Calculated properties

rhombohedral LaCo3B4O12 in R32 was studied in SevenNet-0 (machine-learned potential), where its mean atomic volume equals 10.4 Å³/atom.
HfTa2C3 in P-3m1 (-1.5% uniaxial strain along [1-100]) was studied in GGA-PBEsol, where its mean atomic volume equals 11.2 Å³/atom.